Computed values

Q: What does harmonic transition-state theory on RPBE//rev-vdW-DF2 give for the reaction HCl* → Cl* + H* on Ni/Si-terminated NiSi(010) (axes b < a < c)?
A: The log10 of the reverse rate coefficient in s⁻¹ per surface site at 300 °C, for unit coverages of the reacting species is -0.3 and the log10 of the reaction probability per incident gas molecule at 300 °C is -4.4.

Task: estimate the ωB97M-V//PBE0-D3(BJ) result for the gas-phase reaction MoCl → Mo + Cl.
Answer: BDE at 298 K 376.4 kJ mol⁻¹, reaction Gibbs free energy at 298 K and 1 bar 350 kJ mol⁻¹, reaction Gibbs free energy at 500 K and 1 bar 332 kJ mol⁻¹ and reaction Gibbs free energy at 700 K and 1 bar 313 kJ mol⁻¹

Q: What does ωB97M-V//ωB97X-D3(BJ) give for gaseous CoO(OH)2 (name: dihydroxooxocobalt) (remark: the doublet is spin-contaminated, so the true gap may differ much)?
A: The doublet–quartet electronic energy gap (ED − EQ) is 0.44 eV.

Q: What does r2SCAN-D4//ωB97X-D3(BJ) give for the vapor-phase ligand metathesis of NbF5 with Al(C2H5)3 giving Nb(C2H5)F4 and Al(C2H5)2F (remark: not checked against measurements)?
A: The enthalpy change from reactants to products at 298 K is -48.2 kJ mol⁻¹.